Relaxed structures from a DFT study of these cases:
- an N vacancy with added 2 H near the interface of Al2O3 on GaN(0001)
- an N vacancy near the interface of Al2O3 on GaN(0001)

They can include metastable forms and reference structures, such as a clean host or a free molecule. Learned potentials proposed many of the starting structures, and made any amorphous part.

A periodic cell (Al52Ga75H6N74O79, charge -1), relaxed in r2SCAN:
286
Lattice="11.4785 0 0 -0.4415 11.47 0 -0.3313 -0.3754 23.6772" pbc="T T T"
N 7.879 5.498 0.04
N 0.804 10.088 0.033
N 8.756 2.459 0.115
N 2.537 4.005 0.068
N 10.966 4.786 0.124
N 6.554 0.172 0.229
N 0.341 1.69 0.187
N 4.765 6.267 0.162
N 1.696 7.063 0.245
N 6.975 8.554 0.151
N 3.919 9.364 0.184
N 10.055 7.829 0.294
N 9.165 10.889 0.281
Ga 5.172 1.483 0.669
Ga 2.167 2.191 0.691
Ga 7.368 3.739 0.681
Ga 4.329 4.467 0.739
Ga 2.556 10.625 0.743
Ga 10.488 3.016 0.789
Ga 1.238 5.243 0.802
Ga 9.594 5.999 0.823
Ga 6.571 6.749 0.779
Ga 3.494 7.571 0.818
Ga 0.353 8.356 0.838
Ga 5.681 9.828 0.831
Ga 10.976 11.339 0.8
Ga 8.313 0.733 0.857
Ga 8.697 9.083 0.892
N 2.12 2.188 2.649
N 5.199 1.44 2.653
N 10.518 2.987 2.737
N 7.412 3.729 2.672
N 4.335 4.489 2.688
N 1.249 5.261 2.732
N 6.55 6.784 2.734
N 3.452 7.559 2.747
N 2.551 10.615 2.699
N 10.96 11.375 2.737
N 8.3 0.694 2.779
N 9.638 6.005 2.772
N 0.362 8.328 2.767
N 8.734 9.088 2.811
N 5.66 9.853 2.762
Ga 3.444 0.931 3.333
Ga 5.655 3.213 3.332
Ga 2.574 3.965 3.333
Ga 6.518 0.184 3.371
Ga 0.363 1.7 3.363
Ga 8.741 2.488 3.383
Ga 10.988 4.756 3.446
Ga 7.86 5.494 3.378
Ga 4.776 6.268 3.358
Ga 1.686 7.036 3.401
Ga 10.069 7.798 3.407
Ga 6.967 8.566 3.415
Ga 3.878 9.351 3.375
Ga 0.804 10.112 3.401
Ga 9.188 10.883 3.408
N 2.602 3.935 5.247
N 6.524 0.174 5.316
N 3.44 0.913 5.282
N 0.345 1.695 5.313
N 8.748 2.469 5.331
N 5.668 3.21 5.285
N 7.865 5.508 5.326
N 4.767 6.283 5.306
N 1.676 7.048 5.328
N 3.874 9.35 5.321
N 0.784 10.112 5.336
N 11.022 4.763 5.41
N 10.062 7.798 5.352
N 6.969 8.582 5.354
N 9.184 10.875 5.351
Ga 5.19 1.441 5.946
Ga 2.118 2.186 5.945
Ga 4.335 4.48 5.918
Ga 11.39 -0.078 5.996
Ga 8.289 0.679 5.972
Ga 10.517 2.98 6.001
Ga 7.413 3.73 5.972
Ga 9.641 6.003 5.999
Ga 6.534 6.786 5.96
Ga 3.429 7.56 5.952
Ga 0.351 8.319 5.981
Ga 8.748 9.083 5.99
Ga 5.635 9.865 5.967
Ga 2.546 10.62 5.972
Ga 1.391 5.242 6.15
N -0.107 -0.067 7.947
N 8.252 0.642 7.925
N 5.164 1.44 7.893
N 2.096 2.147 7.891
N 10.417 2.928 7.943
N 7.377 3.727 7.925
N 4.32 4.494 7.86
N 9.534 6.006 7.942
N 6.495 6.818 7.902
N 3.388 7.576 7.903
N 0.304 8.392 7.921
N 8.743 9.083 7.938
N 5.608 9.874 7.914
N 2.523 10.621 7.919
Ga 2.458 4.029 8.38
Ga 5.597 3.221 8.522
Ga 4.718 6.287 8.484
Ga 6.954 8.613 8.525
Ga 3.839 9.355 8.545
Ga 6.477 0.19 8.572
Ga 3.41 0.926 8.566
Ga 0.321 1.713 8.603
Ga 8.678 2.418 8.558
Ga 7.777 5.526 8.572
H 0.415 5.989 8.621
Ga 1.606 7.088 8.553
Ga 10.056 7.771 8.589
Ga 0.763 10.124 8.601
Ga 9.176 10.876 8.582
H 0.827 4.138 8.791
Ga 10.75 4.704 8.753
N 2.585 4.013 10.45
N 4.746 6.335 10.41
N 6.437 0.26 10.53
N 3.368 0.93 10.529
N 8.696 2.435 10.505
N 5.596 3.248 10.46
N 7.758 5.54 10.543
N 6.957 8.678 10.46
N 3.825 9.379 10.485
N 9.187 10.892 10.533
N 0.305 1.645 10.608
N 1.68 7.039 10.579
N 10.035 7.751 10.55
N 0.77 10.027 10.571
N 10.757 4.736 10.726
Ga 1.167 5.208 10.977
Ga 2.087 2.25 11.116
Ga 7.36 3.718 11.06
Ga 4.333 4.571 11.053
Ga 6.463 6.882 11.077
Ga 3.454 7.591 11.095
Ga 8.749 9.114 11.092
Ga 5.594 9.929 11.079
Ga 8.237 0.657 11.198
Ga 5.084 1.534 11.196
Ga 10.428 2.9 11.195
Ga 0.312 8.236 11.242
Ga 2.506 10.615 11.194
Ga 9.467 6.038 11.329
Ga -0.533 11.279 11.289
H 8.265 0.575 12.732
O 1.131 5.005 12.837
O 6.54 7.416 12.843
O 7.305 3.353 12.89
O 4.786 4.812 12.904
O 3.858 7.526 12.902
O 9.046 8.969 12.93
O 5.287 10.024 12.895
O 4.662 2.013 13.006
O 1.84 2.417 12.972
O 10.409 2.951 13.139
O -0.275 10.701 13.094
O 2.528 10.82 13.078
O 8.967 6.154 13.177
O 0.195 7.838 13.159
Al 8.095 7.695 13.669
Al 5.612 3.359 13.758
Al 0.569 3.538 13.764
Al 5.257 8.413 13.812
Al 8.732 2.913 13.91
Al 4.024 6.078 13.917
Al 0.84 6.365 13.915
Al 4.113 10.924 13.979
Al 10.55 9.187 14.07
Al 1.117 11.105 14.285
Al 2.986 2.357 14.355
O 8.668 1.341 14.768
O -0.29 5.269 14.842
O 2.422 6.206 14.761
Al 9.337 5.765 14.93
O 6.948 8.641 14.868
O 5.574 0.48 15.002
O 4.144 3.637 14.989
O 4.228 9.441 14.995
O 5.063 6.876 15.078
O 9.635 7.652 15.123
O 3.126 0.713 15.161
O 0.459 0.759 15.188
O 6.659 2.989 15.238
O 8.963 4.048 15.191
O 0.709 9.594 15.226
O 9.445 10.265 15.223
O 1.451 3.104 15.293
Al 10.178 0.519 15.362
Al 7.045 1.186 15.596
O 7.517 5.964 15.691
Al 7.965 9.655 15.944
Al 6.486 7.339 16.135
Al 7.455 4.238 16.299
Al 4.527 0.856 16.493
Al 2.432 6.514 16.5
Al 0.692 2.011 16.597
Al -0.143 5.128 16.636
O 7.261 11.102 16.57
Al 4.331 3.975 16.718
Al 4.075 9.18 16.683
O 10.367 1.511 16.806
O 0.746 6.586 16.896
O 2.61 8.226 16.862
Al 0.966 9.049 16.881
O 9.733 5.851 16.973
Al 9.605 7.636 17.033
O 7.961 8.3 17.1
O 6.165 1.455 17.214
O 3.828 2.373 17.276
O 5.912 4.526 17.376
O 3.216 5.227 17.415
O 5.331 8.075 17.366
O 10.753 8.925 17.444
O 0.09 3.611 17.478
O 3.997 10.777 17.473
O 8.514 3.832 17.775
Al 9.558 2.462 18.01
Al 7.153 0.373 18.083
O 1.533 1.406 18.109
O 1.554 9.851 18.462
O 8.513 1.189 18.745
Al 9.066 5.374 18.7
Al 3.309 2.322 18.963
O 9.695 7.239 19.019
Al 5.078 7.686 19.076
Al 10.277 9.321 19.127
Al 1.545 -0.018 19.189
Al 5.896 4.639 19.202
O 5.92 10.807 19.264
O -0.62 11.04 19.305
Al 0.33 3.491 19.358
O 2.156 3.683 19.359
O 10.721 4.976 19.428
Al 2.933 5.332 19.374
O 4.653 6.017 19.42
O 3.754 8.826 19.429
O 8.692 10.139 19.37
Al 4.106 10.666 19.37
O 10.578 2.221 19.472
O 1.678 6.651 19.461
O 3.403 0.607 19.601
Al 1.949 8.457 19.647
Al 9.879 0.522 19.681
O 4.822 3.267 19.674
O 7.541 5.214 19.706
Al -0.193 6.679 19.82
O 6.51 8.1 19.94
Al 7.124 9.692 19.869
O 0.122 8.513 20.083
O 1.59 -0.281 21.131
O 6.75 2.088 21.337
O 0.543 3.634 21.298
O 3.053 5.145 21.301
O 3.99 10.628 21.326
O 9.341 0.642 21.412
O 3.413 2.288 21.55
O 5.816 4.775 21.528
O 2.05 8.654 21.469
Al 5.253 2.937 21.556
O 8.975 3.861 21.577
O 10.789 6.318 21.556
O 7.249 9.765 21.639
Al 3.17 0.461 21.677
Al 7.613 5.134 21.656
O 8.029 6.924 21.727
O 4.84 7.647 21.736
O 10.032 9.264 21.739
Al 0.486 9.595 21.768
Al 8.36 2.14 21.909
Al 2.243 3.647 21.857
Al 10.619 4.519 21.925
Al 6.642 8.074 21.895
Al 4.489 5.9 21.983
Al 3.675 9.008 22.011
Al 9.636 7.526 22.148
Al 8.774 10.484 22.142
H -0.027 1.298 22.843
H 6.261 -0.236 22.886
H 1.362 6.716 22.902
N 3.104 0.508 23.643
N 5.277 2.862 23.637

A periodic cell (Al52Ga75H6N74O79, charge -1), relaxed in r2SCAN:
286
Lattice="11.4785 0 0 -0.4415 11.47 0 -0.3313 -0.3754 23.6772" pbc="T T T"
N 7.865 5.499 0.034
N 0.795 10.093 0.025
N 8.745 2.458 0.105
N 2.531 4.004 0.07
N 10.956 4.789 0.113
N 4.756 6.267 0.149
N 6.965 8.555 0.148
N 6.546 0.171 0.227
N 0.333 1.689 0.171
N 1.688 7.067 0.236
N 3.913 9.366 0.18
N 10.044 7.835 0.283
N 9.156 10.89 0.28
Ga 5.167 1.483 0.669
Ga 2.159 2.184 0.678
Ga 7.361 3.739 0.676
Ga 4.326 4.47 0.731
Ga 2.55 10.623 0.738
Ga 10.479 3.013 0.767
Ga 1.228 5.246 0.787
Ga 9.58 6.006 0.804
Ga 6.558 6.75 0.774
Ga 3.49 7.572 0.805
Ga 0.342 8.362 0.821
Ga 5.673 9.829 0.831
Ga 10.967 11.341 0.794
Ga 8.305 0.735 0.854
Ga 8.685 9.085 0.887
N 2.115 2.177 2.634
N 5.194 1.441 2.652
N 10.51 2.981 2.715
N 7.405 3.73 2.67
N 4.333 4.489 2.678
N 1.24 5.263 2.723
N 9.617 6.017 2.75
N 6.531 6.786 2.73
N 3.447 7.56 2.735
N 0.348 8.34 2.748
N 2.545 10.612 2.696
N 10.953 11.381 2.73
N 8.293 0.698 2.777
N 8.72 9.095 2.805
N 5.65 9.855 2.762
Ga 3.441 0.925 3.33
Ga 5.65 3.213 3.334
Ga 2.575 3.95 3.291
Ga 6.514 0.184 3.374
Ga 0.357 1.703 3.358
Ga 8.738 2.491 3.38
Ga 10.955 4.757 3.388
Ga 7.844 5.501 3.369
Ga 4.76 6.267 3.363
Ga 1.676 7.059 3.361
Ga 10.057 7.808 3.393
Ga 6.955 8.566 3.414
Ga 3.871 9.347 3.379
Ga 0.796 10.119 3.398
Ga 9.182 10.887 3.404
N 2.588 3.919 5.206
N 6.527 0.172 5.319
N 3.444 0.907 5.279
N 0.348 1.706 5.309
N 8.758 2.483 5.33
N 5.657 3.213 5.29
N 10.977 4.774 5.349
N 7.85 5.519 5.314
N 4.74 6.272 5.315
N 1.651 7.072 5.288
N 10.049 7.816 5.332
N 3.862 9.333 5.326
N 0.778 10.121 5.332
N 9.184 10.886 5.345
N 6.956 8.579 5.35
Ga 2.125 2.175 5.946
Ga 4.307 4.471 5.929
Ga 1.313 5.253 5.86
Ga 11.389 -0.067 6.002
Ga 8.295 0.693 5.972
Ga 5.193 1.437 5.95
Ga 10.528 2.995 6.013
Ga 7.413 3.74 5.963
Ga 9.615 6.034 5.992
Ga 6.512 6.785 5.965
Ga 3.4 7.546 5.983
Ga 0.327 8.338 5.987
Ga 8.733 9.098 5.982
Ga 5.622 9.86 5.971
Ga 2.543 10.613 5.975
H 1.901 5.108 7.334
N 8.288 0.698 7.92
N 5.186 1.433 7.895
N 2.142 2.075 7.89
N 7.407 3.744 7.908
N 4.311 4.461 7.882
N 9.521 6.069 7.922
N 6.468 6.81 7.905
N 3.29 7.501 7.925
N 0.26 8.427 7.917
N 8.711 9.124 7.926
N 5.586 9.864 7.914
N 2.528 10.586 7.918
N -0.098 -0.036 7.952
N 10.531 3.057 7.955
Ga 8.768 2.495 8.542
Ga 5.649 3.212 8.52
Ga 4.683 6.277 8.5
Ga 6.939 8.611 8.518
Ga 3.805 9.287 8.545
Ga 6.513 0.188 8.556
Ga 3.451 0.862 8.581
Ga 0.35 1.742 8.614
Ga 2.609 3.819 8.58
Ga 7.798 5.54 8.568
Ga 1.379 6.947 8.575
Ga 10.019 7.824 8.579
Ga 0.763 10.13 8.611
Ga 9.184 10.905 8.578
Ga 11.003 4.979 8.675
H 1.051 4.172 8.791
N 5.649 3.246 10.448
N 4.763 6.318 10.426
N 6.485 0.245 10.506
N 3.407 0.91 10.543
N 8.744 2.456 10.485
N 7.791 5.545 10.537
N 10.045 7.773 10.546
N 6.974 8.672 10.452
N 3.841 9.362 10.487
N 9.21 10.901 10.529
N 0.352 1.659 10.628
N 2.662 3.96 10.577
N 1.678 7.035 10.624
N 0.787 10.033 10.582
N 10.833 4.772 10.674
Ga 1.228 5.2 11.007
Ga 10.474 2.947 11.149
Ga 7.405 3.724 11.06
Ga 4.405 4.556 11.103
Ga 6.487 6.879 11.072
Ga 3.457 7.577 11.094
Ga 8.758 9.126 11.091
Ga 5.613 9.922 11.057
Ga 8.275 0.679 11.176
Ga 5.148 1.517 11.175
Ga 2.135 2.204 11.219
Ga 2.529 10.601 11.207
Ga -0.074 -0.178 11.291
Ga 9.51 6.042 11.301
Ga 0.322 8.242 11.257
H 8.299 0.624 12.713
O 6.561 7.41 12.839
O 7.329 3.368 12.891
O 4.811 4.794 12.948
O 1.145 5 12.864
O 3.875 7.513 12.903
O 9.056 8.983 12.931
O 5.32 10.013 12.88
O 4.797 1.935 12.96
O 1.833 2.409 13.068
O 10.406 2.976 13.113
O -0.262 10.719 13.099
O 2.548 10.845 13.097
O 8.992 6.155 13.159
O 0.199 7.855 13.185
Al 8.116 7.696 13.661
Al 5.616 3.313 13.752
Al 0.524 3.568 13.788
Al 5.275 8.399 13.804
Al 8.743 2.907 13.894
Al 4.027 6.075 13.929
Al 0.842 6.372 13.923
Al 4.158 10.917 13.941
Al 10.56 9.204 14.067
Al 1.124 11.147 14.295
Al 2.852 2.4 14.535
O 8.653 1.34 14.769
O -0.302 5.26 14.831
O 2.423 6.21 14.776
Al 9.328 5.756 14.915
O 6.956 8.634 14.867
O 5.54 0.472 15.025
O 4.117 3.6 15.006
O 4.236 9.436 14.977
O 5.071 6.871 15.081
O 9.637 7.641 15.121
O 3.054 0.748 15.233
O 0.421 0.792 15.18
O 6.644 2.985 15.247
O 8.972 4.031 15.193
O 0.715 9.643 15.239
O 9.442 10.252 15.228
Al 10.147 0.507 15.368
O 1.361 3.154 15.374
Al 7.024 1.183 15.601
O 7.52 5.951 15.679
Al 7.959 9.649 15.95
Al 6.493 7.33 16.132
Al 7.46 4.229 16.299
Al 4.5 0.845 16.506
Al 2.412 6.493 16.52
Al 0.625 1.975 16.636
Al -0.171 5.063 16.625
O 7.254 11.101 16.57
Al 4.347 3.967 16.73
Al 4.062 9.162 16.662
O 10.328 1.431 16.852
O 0.749 6.47 16.949
O 2.576 8.221 16.859
Al 0.978 9.126 16.893
O 9.725 5.837 16.977
Al 9.617 7.623 17.021
O 7.967 8.287 17.1
O 6.144 1.446 17.222
O 3.814 2.374 17.29
O 5.921 4.526 17.383
O 3.238 5.223 17.424
O 5.324 8.068 17.358
O 10.775 8.905 17.444
O -0.034 3.551 17.511
O 3.976 10.756 17.466
O 8.504 3.823 17.782
Al 9.57 2.467 18.028
Al 7.149 0.377 18.087
O 1.504 1.4 18.123
O 1.561 9.87 18.48
Al 9.06 5.368 18.699
O 8.495 1.2 18.766
Al 3.303 2.328 18.977
O 9.698 7.239 19.019
Al 5.071 7.684 19.069
Al 10.265 9.3 19.125
Al 1.528 -0.012 19.212
Al 5.894 4.643 19.207
O 2.131 3.684 19.344
O 5.906 10.801 19.257
O -0.632 11.021 19.316
Al 0.308 3.474 19.386
Al 2.929 5.326 19.371
O 4.65 6.018 19.432
O 3.747 8.819 19.429
O 8.678 10.13 19.353
Al 4.091 10.659 19.358
O 10.566 2.199 19.511
O 10.705 4.966 19.457
O 1.681 6.65 19.475
O 3.396 0.61 19.601
Al 9.861 0.505 19.679
O 4.808 3.276 19.675
O 7.537 5.217 19.708
Al 1.946 8.455 19.651
Al -0.189 6.673 19.814
O 6.503 8.096 19.936
Al 7.112 9.69 19.863
O 0.121 8.511 20.081
O 1.58 -0.272 21.136
O 6.737 2.086 21.33
O 0.538 3.628 21.308
O 3.047 5.136 21.298
O 3.984 10.628 21.32
O 9.323 0.631 21.412
O 3.402 2.289 21.544
O 5.81 4.773 21.523
O 2.044 8.662 21.47
Al 5.245 2.939 21.556
O 8.963 3.859 21.576
O 10.789 6.325 21.557
O 7.239 9.762 21.634
Al 3.169 0.46 21.673
Al 7.606 5.134 21.653
O 8.022 6.924 21.724
O 4.833 7.648 21.735
O 10.022 9.266 21.73
Al 0.477 9.598 21.761
Al 8.349 2.135 21.896
Al 2.236 3.646 21.864
Al 10.608 4.524 21.91
Al 6.633 8.072 21.891
Al 4.482 5.9 21.968
Al 3.67 9.01 22.007
Al 9.629 7.529 22.137
Al 8.762 10.48 22.142
H -0.033 1.291 22.827
H 6.254 -0.237 22.884
H 1.353 6.721 22.893
N 3.101 0.506 23.638
N 5.27 2.861 23.632

A periodic cell (Al52Ga75H6N74O79, net moment 1 μB), relaxed in r2SCAN:
286
Lattice="11.4785 0 0 -0.4415 11.47 0 -0.3313 -0.3754 23.6772" pbc="T T T"
N 7.862 5.504 0.043
N 0.792 10.102 0.029
N 8.742 2.465 0.114
N 2.528 4.012 0.08
N 10.953 4.795 0.122
N 6.543 0.181 0.234
N 0.333 1.697 0.185
N 4.755 6.271 0.158
N 1.687 7.074 0.242
N 6.963 8.56 0.154
N 3.91 9.378 0.182
N 10.04 7.84 0.287
N 9.154 10.896 0.287
Ga 5.162 1.491 0.674
Ga 2.157 2.196 0.692
Ga 7.357 3.745 0.68
Ga 4.32 4.476 0.742
Ga 2.546 10.634 0.739
Ga 10.476 3.019 0.771
Ga 1.225 5.253 0.791
Ga 9.577 6.012 0.805
Ga 6.557 6.756 0.776
Ga 3.492 7.583 0.799
Ga 0.337 8.372 0.815
Ga 5.672 9.837 0.828
Ga 10.965 11.348 0.797
Ga 8.302 0.741 0.857
Ga 8.683 9.091 0.889
N 5.19 1.451 2.665
N 2.111 2.198 2.659
N 10.506 2.986 2.725
N 7.401 3.737 2.682
N 4.322 4.498 2.7
N 1.237 5.277 2.733
N 6.535 6.792 2.737
N 3.457 7.576 2.73
N 0.344 8.354 2.743
N 2.544 10.628 2.702
N 10.951 11.389 2.738
N 8.292 0.704 2.784
N 9.617 6.023 2.757
N 8.723 9.099 2.811
N 5.655 9.865 2.763
Ga 3.436 0.94 3.338
Ga 5.645 3.223 3.338
Ga 2.564 3.972 3.319
Ga 1.683 7.083 3.334
Ga 6.512 0.194 3.372
Ga 0.353 1.708 3.362
Ga 8.733 2.495 3.381
Ga 10.952 4.762 3.384
Ga 7.846 5.506 3.371
Ga 4.764 6.28 3.358
Ga 10.06 7.812 3.389
Ga 6.957 8.575 3.411
Ga 3.875 9.365 3.368
Ga 0.796 10.128 3.394
Ga 9.18 10.891 3.403
N 6.522 0.186 5.321
N 3.43 0.933 5.296
N 0.342 1.704 5.322
N 8.751 2.481 5.338
N 5.647 3.228 5.303
N 2.565 3.957 5.268
N 7.859 5.52 5.326
N 4.752 6.288 5.317
N 1.676 7.111 5.25
N 10.062 7.809 5.34
N 3.873 9.363 5.319
N 0.781 10.127 5.336
N 10.976 4.765 5.356
N 6.964 8.586 5.354
N 9.182 10.882 5.351
Ga 1.301 5.304 5.847
Ga 4.308 4.495 5.929
Ga 11.386 -0.075 5.997
Ga 8.291 0.687 5.968
Ga 5.186 1.447 5.952
Ga 2.106 2.191 5.964
Ga 10.519 2.982 6.003
Ga 7.409 3.74 5.963
Ga 9.628 6.025 5.98
Ga 6.526 6.793 5.958
Ga 3.424 7.577 5.952
Ga 0.345 8.339 5.967
Ga 8.743 9.09 5.982
Ga 5.635 9.872 5.964
Ga 2.545 10.628 5.971
H 1.527 5.763 7.409
N 8.279 0.658 7.92
N 5.17 1.443 7.902
N 2.099 2.097 7.922
N 7.394 3.736 7.916
N 4.255 4.494 7.883
N 9.615 6.006 7.936
N 6.514 6.799 7.905
N 3.396 7.573 7.907
N 0.308 8.372 7.919
N 8.748 9.076 7.933
N 5.621 9.874 7.911
N 2.53 10.6 7.921
N -0.099 -0.086 7.953
N 10.483 2.95 7.964
Ga 5.619 3.226 8.518
H 1.017 4.414 8.55
Ga 4.725 6.293 8.501
Ga 6.962 8.606 8.523
Ga 3.856 9.345 8.549
Ga 6.503 0.191 8.562
Ga 3.434 0.878 8.593
Ga 0.327 1.669 8.64
Ga 8.71 2.434 8.558
Ga 2.584 3.821 8.597
Ga 7.823 5.525 8.573
Ga 1.598 7.099 8.587
Ga 10.064 7.784 8.599
Ga 0.775 10.108 8.616
Ga 9.18 10.868 8.584
Ga 10.831 4.723 8.726
N 5.622 3.25 10.443
N 4.764 6.316 10.423
N 6.473 0.243 10.509
N 8.722 2.437 10.498
N 2.607 3.957 10.548
N 7.796 5.533 10.536
N 6.975 8.662 10.455
N 3.844 9.369 10.49
N 9.204 10.881 10.532
N 3.392 0.913 10.55
N 0.334 1.633 10.642
N 1.688 7.034 10.595
N 10.056 7.748 10.556
N 0.789 10.018 10.583
N 10.818 4.726 10.676
Ga 1.203 5.209 11.004
Ga 7.383 3.715 11.064
Ga 4.374 4.555 11.095
Ga 6.492 6.869 11.081
Ga 3.478 7.585 11.106
Ga 8.759 9.106 11.101
Ga 5.619 9.918 11.072
Ga 8.262 0.654 11.192
Ga 5.137 1.515 11.18
Ga 2.114 2.192 11.235
Ga 10.449 2.896 11.197
Ga 2.527 10.6 11.22
Ga 9.503 6.028 11.323
Ga 0.323 8.237 11.273
Ga -0.524 11.264 11.306
H 8.292 0.589 12.725
O 6.566 7.397 12.844
O 7.311 3.37 12.889
O 4.776 4.785 12.934
O 1.116 5.02 12.85
O 3.874 7.511 12.907
O 9.061 8.966 12.933
O 5.322 10.004 12.888
O 4.786 1.938 12.955
O 1.822 2.437 13.069
O 10.386 2.976 13.127
O -0.261 10.707 13.103
O 2.545 10.84 13.102
O 8.999 6.14 13.167
O 0.207 7.852 13.181
Al 8.12 7.684 13.679
Al 5.598 3.31 13.757
Al 0.503 3.59 13.807
Al 5.281 8.391 13.819
Al 8.712 2.907 13.914
Al 4.021 6.07 13.934
Al 0.837 6.376 13.941
Al 4.156 10.905 13.949
Al 10.556 9.2 14.085
Al 1.121 11.144 14.311
Al 2.834 2.404 14.547
O 8.639 1.331 14.766
O -0.299 5.24 14.833
O 2.42 6.203 14.776
Al 9.327 5.748 14.936
O 6.954 8.629 14.869
O 5.525 0.476 15.024
O 4.112 3.6 15.007
O 4.238 9.429 14.984
O 5.073 6.864 15.079
O 9.64 7.636 15.12
O 3.037 0.748 15.234
O 0.409 0.79 15.181
O 6.646 2.983 15.239
O 8.968 4.026 15.206
O 0.705 9.635 15.242
O 9.432 10.25 15.229
Al 10.136 0.506 15.375
O 1.351 3.155 15.379
Al 7.013 1.177 15.606
O 7.518 5.949 15.675
Al 7.951 9.648 15.959
Al 6.49 7.325 16.142
Al 7.452 4.228 16.307
Al 4.49 0.847 16.512
Al 2.411 6.498 16.523
Al 0.614 1.975 16.644
Al -0.168 5.064 16.637
O 7.242 11.099 16.575
Al 4.338 3.97 16.736
Al 4.06 9.165 16.673
O 10.316 1.439 16.852
O 0.74 6.489 16.925
O 2.574 8.224 16.86
Al 0.971 9.12 16.9
O 9.723 5.834 16.971
Al 9.615 7.621 17.034
O 7.962 8.28 17.099
O 6.137 1.449 17.221
O 3.804 2.376 17.29
O 5.914 4.53 17.381
O 3.227 5.224 17.426
O 5.318 8.065 17.362
O 10.764 8.912 17.447
O -0.033 3.554 17.518
O 3.969 10.76 17.47
O 8.496 3.827 17.788
Al 9.56 2.469 18.035
Al 7.139 0.381 18.093
O 1.497 1.4 18.124
O 1.552 9.87 18.484
Al 9.055 5.369 18.706
O 8.487 1.202 18.77
Al 3.299 2.332 18.982
O 9.692 7.233 19.014
Al 5.066 7.687 19.076
Al 10.261 9.312 19.129
Al 1.523 -0.01 19.216
Al 5.888 4.646 19.21
O 5.899 10.806 19.263
O -0.638 11.027 19.322
Al 0.304 3.475 19.394
O 2.127 3.686 19.352
Al 2.922 5.329 19.379
O 4.643 6.02 19.435
O 3.741 8.823 19.434
O 8.672 10.133 19.358
Al 4.085 10.664 19.366
O 10.559 2.203 19.515
O 10.702 4.967 19.459
O 1.672 6.652 19.47
O 3.389 0.615 19.605
Al 9.854 0.51 19.687
O 4.804 3.278 19.677
O 7.53 5.22 19.712
Al 1.938 8.457 19.656
Al -0.197 6.675 19.82
O 6.497 8.102 19.942
Al 7.105 9.696 19.871
O 0.111 8.512 20.085
O 1.576 -0.267 21.142
O 6.73 2.088 21.344
O 0.533 3.63 21.317
O 3.04 5.143 21.305
O 3.977 10.635 21.326
O 9.318 0.636 21.42
O 5.805 4.775 21.531
O 2.036 8.664 21.475
O 3.401 2.295 21.553
Al 5.239 2.943 21.56
O 8.958 3.863 21.584
O 10.782 6.327 21.562
O 7.234 9.767 21.642
Al 3.163 0.467 21.679
Al 7.6 5.138 21.655
O 8.016 6.926 21.729
O 4.827 7.651 21.742
O 10.018 9.271 21.738
Al 0.471 9.604 21.764
Al 8.344 2.139 21.902
Al 2.232 3.651 21.87
Al 10.603 4.527 21.917
Al 6.628 8.076 21.893
Al 4.478 5.903 21.974
Al 3.664 9.015 22.007
Al 9.623 7.533 22.14
Al 8.757 10.485 22.148
H -0.026 1.301 22.841
H 6.249 -0.222 22.89
H 1.351 6.723 22.899
N 3.095 0.518 23.649
N 5.265 2.87 23.648
